Computed values

| Compound | Symmetry | Case | Method | Remark | Result |
|---|---|---|---|---|---|
| bare Cu(111) vs. a-SiO2 (4.1 OH/nm²) | - | initial uptake of tetrakis(ethylmethylamido)hafnium after the inhibitor butylphosphonic acid (100 Pa; a full layer wherever it stays), precursor partial pressure 10 Pa | transition-state theory on rev-vdW-DF2//r2SCAN+rVV10 (no better than guessing on published processes) | this method missed its lab check on sticking probabilities; first steps on ideal surfaces, not a film's selectivity; one patch of a glass that a learned potential made; the slab has a lower form; this approach missed its lab check on selectivity; uptake on Cu(111) is rough; uptake on SiO2 is rough | log10 of the uptake rate ratio of Cu(111) to SiO2 at 150 °C -32.7; log10 of the uptake rate ratio of Cu(111) to SiO2 at 250 °C -25.8; log10 of the uptake rate ratio of Cu(111) to SiO2 at 350 °C -21.1 |
| gaseous SnF2Cl⁺ | - | cation of: chlorodifluorotin | ωB97M-V//ωB97X-D3(BJ) | - | ground-state spin multiplicity (2S + 1) 1 |
| amorphous InGaZnO_x (In/Ga/Zn molar ratio 4/1/1) | - | O atom (bonded to 3 In and 1 Zn; 3.67 Å from the defect) at an O vacancy (charge +2; the missing O was bonded to 2 In, 1 Ga and 1 Zn; nearest metals Ga at 2.3 Å, In at 2.3 Å, In at 2.5 Å, Zn at 2.7 Å and In at 3.6 Å) | r2SCAN | such values missed their lab check; a learned potential made the glass; includes a lasting rearrangement of the glass | ¹⁷O quadrupolar coupling constant C_Q -1.54 MHz; asymmetry ηQ of the quadrupole coupling tensor 0.87 |
| Cu | Fm-3m | randomly placed interstitial B atoms, 2.9 per 100 lattice sites | r2SCAN on PBEsol geometries | - | approximate Cu share of the projected DOS at the Fermi level 98 %; approximate B share of the projected DOS at the Fermi level 2 % |
| S replacing one Se atom in an isolated Janus MoSSe monolayer of 2H type | - | - | r2SCAN+rVV10 | not checked against measurements | formation energy when neutral (from α-S and solid Se) -0.42 eV |
| hydroxylated monoclinic ZrO2(-111), with 4.5 bridging OH per nm² | - | reaction C6H11O* + H2 → C6H12O + H* at a full inhibitor layer of 3-hexyne (bound by hexyne + H* → C6H11*; 3.0 per nm²), 1.33 nm² cell, gas at 10 Pa | transition-state theory on optB88-vdW//r2SCAN+rVV10 | r2SCAN+rVV10 missed its lab check on layers' densities and losses; a higher saddle may lie on the way | log10 of the net rate per site in s⁻¹ at 150 °C, for this reaction in the absence of competing ones -18.7; log10 of the net rate per site in s⁻¹ at 250 °C, for this reaction in the absence of competing ones -13.4; log10 of the net rate per site in s⁻¹ at 350 °C, for this reaction in the absence of competing ones -9.9; log10 of the net rate per site in s⁻¹ at 450 °C, for this reaction in the absence of competing ones -7.6 |
| surface step SiI* + H* → HI* + Si* over Si-terminated NiSi2(111) | - | - | rev-vdW-DF2 | not checked against measurements | reaction energy for separately adsorbed reactants and products 0.98 eV |
| the reaction Ni(CH2CHCH2)* → Ni(CH2CHCH)* + H* on Ni/Si-terminated NiSi(111) | - | - | harmonic transition-state theory on rev-vdW-DF2 | this method missed its lab check on barriers; the barrier may be too low, as DFT didn't follow the whole path | decadic logarithm of the forward rate coefficient in s⁻¹ at 200 °C 1.3; decadic logarithm of the forward rate coefficient in s⁻¹ at 300 °C 3.3; decadic logarithm of the forward rate coefficient in s⁻¹ at 400 °C 4.8; log10 of the reverse rate coefficient in s⁻¹ per surface site at 300 °C, for unit coverages of the reacting species 1.6 |
| TiO2 in the rutile structure with Ti partially replaced by Sc and Mo (2 and 1, respectively, in 8 formula units) | - | lowest-energy config. found, zero-stress cell, s.g. Imm2, ideal-rutile axes a ≤ b, monodomain, const. strain, 0 K | r2SCAN+rVV10 with PBEsol's Born charges and ε∞ | this method missed its lab check; the cell is polar, so this may be a frozen ferroelectric's response; undoped rutile TiO2 comes out much too soft | secant permittivity along b between ±1 MV/cm 52.6; induced polarization along b at 1 MV/cm (stiffer sense) 4.55 μC/cm²; charged energy density for a b-axis field of 1 MV/cm with the dielectrically stiffer polarity 2.25 J/cm³; change in polarization on applying 1 MV/cm along the softer of the ±b directions 4.60 μC/cm²; energy storage density at 1 MV/cm along b, in the softer direction 2.28 J/cm³ |
| adsorbate-free Si(100) with buckled Si-Si dimers in a p(2×2) arrangement | - | N atom (in C8H24N4Ta; bonded to 2 C and Ta; one of 3 alike) of reacted Ta(NMe2)5 (split into C6H18N3Ta (on Si) and 2 × C2H6N (on Si)), θ = 0.85 nm⁻² | r2SCAN+rVV10 | other products may be lower | minimum bond distance r_min(N–C) 1.44 Å; longest N–C bond length 1.45 Å; d_N-Ta 1.94 Å; height above the topmost non-hydrogen atom of the adsorbate-free surface 2.6 Å |
| wurtzite AlN | P63mc | vanadium (V, which isn't a vacancy) on Al's site, charge +2, atom: N with 1 V at 1.83 Å and 3 Al at 1.98 Å, 1.8 Å from the defect | HSE06 ΔSCF on r2SCAN geometries | such values missed their lab check | ΔBE(N 1s) vs. defect-free bulk 1.95 eV |
| gas-phase protolysis Pt(MeCp)(CH3)3 + CH3OH → Pt(CH3O)(MeCp)(CH3)2 + CH4 | - | - | ωB97M-V//ωB97X-D3(BJ) | - | Eckart tunnelling factor κ at 100 °C for the highest TS 4; Eckart tunnelling factor κ at 200 °C for the highest TS 2.2; Eckart tunnelling factor κ at 300 °C for the highest TS 1.7; Eckart tunnelling factor κ at 400 °C for the highest TS 1.4 |
| C substituting for O in a TiN(001)/monoclinic ZrO2(010)/TiN(001) stack | - | 3.1 Å from the electrode's outer plane at interface 1, in the monoclinic ZrO2, at a site bonded to 1 Ti + 2 Zr, 9.2×10¹³ per cm² | LAK | one site in one model; the defect moves or rebonds away from this site; includes a wider rearrangement of the stack; not checked against measurements | defect formation energy at the Fermi energy of the electrode relative to graphite and O2 molecules 5.79 eV |
| antiperovskite Sc3InC | Pm-3m | relaxed using the r2SCAN functional | r2SCAN+SOC | its Fermi surface is small, so slight doping could change this greatly | G/A (ballistic) across (001) 0.0329 ×10¹⁵ S/m²; G/A (ballistic) across (110) 0.0301 ×10¹⁵ S/m²; G/A (ballistic) across (111) 0.0309 ×10¹⁵ S/m² |
| C at the Σ = 9 (221)[1-10] symmetric tilt grain boundary in bcc Mo | - | interstitial dopant, areal concentration 1.12×10¹⁸ m⁻² | PBEsol + Landauer transport | the same calculation in r2SCAN missed its lab check on pure metals' clean boundaries; may not be converged | ΔγGB (specific resistance change from the clean GB) -0.011 fΩ m²; RA 0.835 fΩ m²; ⟨R⟩, average electron reflection probability 50.8 %; ballistic Landauer conductance per unit area 0.6088 ×10¹⁵ S/m² |
| tetragonal (P42/nmc) HfO2 with Y on 12.5% of the cation sites and compensating vacancies on 3.12% of the O sites, with the dopants filling adjacent cation planes in turn, normal to the polar phase's a axis | - | Hf28Y4O62 supercell, zero stress | r2SCAN | not checked against measurements; the tetragonal cell is distorted, and is tetragonal only on average | calculated energy gap (counting any defect levels) 4.82 eV |
| gold | Fm-3m | jump of one solute Al atom into a neighboring Au vacancy, migration path of 2.92 Å, initial-to-final site vector (0, 0.5, 0.5) in crystal coordinates | RPBE | not checked against measurements | migration barrier 0.34 eV |
| gaseous SiCl2(NH2)⁺ | - | singlet, cation of: amidodichlorosilicon | ωB97X-D3(BJ) | - | distance from central Si to ligand Cl 1.950 Å; distance between Si and N 1.633 Å; θ_Cl-Si-Cl 121 deg; Cl–Si–N angle 120 deg |
| magnesium-substituted zincblende Al0.75Sc0.25N with a cation-site dopant fraction of 6.25% balanced by vacancies at 2.08% of the nitrogen positions | - | cell and ions relaxed to zero stress, single Al33Sc12Mg3N47 SQS cell | HSE06 on r2SCAN+rVV10 geometries | not checked against measurements | valence band offset relative to the wurtzite phase (anion-aligned) -0.15 eV; conduction band minimum relative to that of the wurtzite phase, anion-aligned -1.09 eV |
| Ir adatom (single) on Ir(111), top layer Ir_3Pd in composition | - | - | r2SCAN+rVV10 | not checked against measurements; the added element's arrangement is assumed | adatom migration barrier for hopping in the most favorable direction 1.274 eV; adatom–surface atom exchange barrier, Eex 1.467 eV |
| gas-phase reaction [Cu(NEt2)]2 → 2 Cu(NEt2) | - | - | a collision-limit estimate on r2SCAN-D4//PBE0-D3(BJ) | not checked against measurements | common logarithm of an upper bound on the high-pressure-limit rate constant in s⁻¹ at 200 °C -7.5; common logarithm of an upper bound on the high-pressure-limit rate constant in s⁻¹ at 300 °C -2.8; common logarithm of an upper bound on the high-pressure-limit rate constant in s⁻¹ at 400 °C 0.5 |
| a-GaZnO (Ga:Zn = 2:1) | - | O atom (bonded to 3 Ga; 3.07 Å from the defect) at interstitial H (charge -1; as a hydroxyl; nearest metals Zn at 2.4 Å, Zn at 2.5 Å, Zn at 2.6 Å, Zn at 2.8 Å and Ga at 2.8 Å) | r2SCAN | not checked against measurements; a learned potential made the glass; metals trap two of the electrons, and in HSE06 such forms are almost never as stable as charge +1; includes a lasting rearrangement of the glass; without the cell's charged background, about 0.2 eV higher per unit of positive charge; with the core hole its sign may differ | initial-state O 1s core-level binding energy shift relative to the O average in the defect-free film -0.82 eV; initial-state O 1s core-level shift (CLS) from the same atom's binding energy in the pristine structure -0.19 eV |
| non-crystalline SiO2 with 4.1 surface OH groups per square nanometer | - | reaction O-H* + SiMe2(tBu)(NMe2) → O-SiMe2(tBu)* + HNMe2 (SiMe2(tBu)(NMe2) = (tert-butyl)(dimethylamino)dimethylsilane), 1.45 nm² surface unit cell | rev-vdW-DF2//r2SCAN+rVV10 | not checked against measurements; one patch of a glass that a learned potential made; the slab has a lower form | reaction energy from the separated reactants to the adsorbed products -1.35 eV; overall energy change of reaction from isolated reactants to isolated products -1.01 eV; by-product desorption energy 0.34 eV |
| aqueous-phase Si–N bond cleavage by H2O in the silicon nitride model cluster Si(NHSiH3)3-NH2 | - | associative pathway in pure water, 3 extra explicit H2O | r2SCAN-D4/SMD//B3LYP-D4 | this method missed its lab check; ωB97M-V's Si-N barriers are far below those from measured etch rates | Gibbs free energy of activation ΔG‡ at 25 °C for the greatest climb from the reactants or any previously reached minimum 76.0 kJ mol⁻¹; common logarithm of the transition-state theory (TST) rate per bond per second in pure water at 25 °C -0.5 |